First-principles data

SevenNet-l3i5 (machine-learned potential) gives cubic Pb$_{3}$SnO [Pm-3m] a formation enthalpy of -0.26 eV/atom.
PBE predicts that tetragonal ordered Cd$_{0.5}$Zn$_{0.5}$Se [P-4m2] has a mean atomic volume of 26.6 Å^3/atom.
PBEsol predicts that hexagonal Mg$_{2}$SbBr [P-6m2] has a formation enthalpy of -0.69 eV/atom.
MACE-MPA-0 (machine-learned potential) gives Cs2SnSiO4 [P-3m1] a C$_{11}$ of 84.24 GPa, a C$_{12}$ of 90.00 GPa, a C$_{13}$ of 20.45 GPa, a C$_{33}$ of 146.6 GPa and a C$_{44}$ of 29.23 GPa.
PBEsol predicts that tetragonal Ni$_{2}$Al$_{5}$ [I4/mmm] (+1.2% uniaxial strain along [110]) has an avg. transverse strain ε$_{T}$ of -0.314 %.
PBEsol gives hexagonal Co$_{3}$Ni [P-6m2] a density of states within about 0.2 eV of the Fermi energy of 0.979 states/eV per atom, a mean carrier speed at the Fermi energy of 2.993 10⁵ m/s, a spin polarisation in the vicinity of the Fermi level of -68.49 %, a highest spin magnetic moment among all atomic sites of 1.622 Bohr magnetons and an energy relative to the P2/m phase of 5.96 meV atom⁻¹.
PET-OMat-S (machine-learned potential) predicts that monoclinic ordered Cd$_{0.75}$Zn$_{0.25}$S$_{0.5}$Se$_{0.5}$ [Pm] has a mean atomic volume of 26.4 Å^3/atom.
LDA gives rhombohedral ReSSe [R3m] a density of states within about 0.2 eV of the Fermi energy of 1.001 states/eV per atom and a mean carrier speed at the Fermi energy of 2.295 10⁵ m/s.